Calculated properties

1. GaAs containing 10^18.15 Zn atoms/cm³, grown at 900 °C and anion richness 0.45 (0 = anion-poor, 1 = anion-rich): VASP (PBEsol) log10 of the holes per cm³ 18.12, acceptor level 0.0212 eV, log10 of the compensating charge per cm³ 14.11, supersaturation -1.09 eV
2. WS2 containing 10^19.7 Nb atoms/cm³, grown at 900 °C and anion richness 0.6 (0 = anion-poor, 1 = anion-rich): HSE06 defect energies in mass action log10 of the holes per cm³ 18.60, supersaturation -0.489 eV
3. CaCoAlO4 (space group P21/m), ion: Ca, by: vacancy, directions: 1: r²SCAN (on a learned potential's structures, which DFT didn't relax again where its forces were small, with any size correction from that potential's own relaxations) migration barrier for Ca by vacancies 0.43 eV
4. ScMg2 (space group Cmmm): r2SCAN energy of formation 0.0 eV/atom
5. Pb(HF)(AsF6)2 (space group P21/c): r2SCAN energy of formation -2.3 eV/atom
6. Tb3NbO7 (space group Cmcm): r2SCAN (remark: 4f levels left out) calculated least direct gap 3.33 eV
7. 3-fold V_O beside the dopant in Si-doped polar HfO2 with Δμ(O) = −1.5 eV: VASP (PBEsol, Makov-Payne) relaxation energy of the first electron 1.33 eV, optical depth of the first electron 2.65 eV, correlation energy U -0.492 eV, binding energy 1.06 eV
8. Rb5GdO4 (space group P21/m): r2SCAN energy of formation -1.8 eV/atom
9. hexagonal KSF: r²SCAN+U, at the ground state's structure estimated depth of Eu²⁺'s 5d level below the conduction band 1.24 eV
10. SiO2-LAU at T = 220 K and p = 3 bar: PBE-D3(BJ) energy above the quartz form 11.5 kJ/mol per T
11. Li6PoO2 (space group Fd-3m): r2SCAN energy of formation -1.6 eV/atom
12. Ti2NbMoCu2 (space group P4mm): r2SCAN energy of formation -0.1 eV/atom
13. HO-Si-O-Si-CN surface dimer (ε = +1%): Quantum ESPRESSO (PBE, equivalent core) N 1s shift -1.33 eV, Si 2p shift of the left atom 1.62 eV
14. ThBeAsN(0001) (space group R-3m): r²SCAN+rVV10 semilocal ionisation energy 5.39 eV, semilocal electron affinity 4.24 eV
15. H3C–Si(μ-CH2)Si–H surface dimer (strain ε = +2%): r²SCAN ΔSCF with a full core hole Si 2p shift of the right atom 0.39 eV
16. GaAs containing 10^20.5 Be atoms/cm³, grown at 900 °C and anion richness 0.7 (0 = anion-poor, 1 = anion-rich): HSE (33% exact exchange) defect energies in mass action log10 of the holes per cm³ 20.38, supersaturation 0.270 eV